[r2SCAN] Zr3Ti3Mo4Te3Se4S13 (P3): net magnetization = 0.0 Bohr magnetons per atom
[r2SCAN] Ti₂GeSeS₄ (P2₁/m): net magnetization = 0.0 Bohr magnetons per atom
[r2SCAN] CoRhGa₂ (P4/mmm): net magnetization = 0.0 Bohr magnetons per atom
[r2SCAN+rVV10] K₃Bi₃HfS₈ (R3̄m): net magnetization = 0.0 Bohr magnetons per atom
[r2SCAN+rVV10] LaReO4(CO3) (Iba2): net magnetization = 0.0 Bohr magnetons per atom
[r2SCAN] Ti₅V₂B₆C₃ (Cmmm): net magnetization = 0.0 Bohr magnetons per atom
[r2SCAN] SrLaNiO4 (Cmcm): net magnetization = 0.0 Bohr magnetons per atom
[r2SCAN+rVV10] LiGdGe₃₀Te₂₄Se₈ (Cm) (remark: the magnetic order is undecided): net magnetization = 0.1 Bohr magnetons per atom
[r2SCAN] Ta₃RhGe₂C (P3m1): net magnetization = 0.0 Bohr magnetons per atom
[r2SCAN] NaLiS (Pnma): net magnetization = 0.0 Bohr magnetons per atom
[r2SCAN] K₂Ba₅Nb₈O₂₆ (C2/m): net magnetization = 0.0 Bohr magnetons per atom
[r2SCANh] Ca7AgZn8O16 (Pmn21) (remark: the magnetic order is undecided): net magnetization = 0.0 Bohr magnetons per atom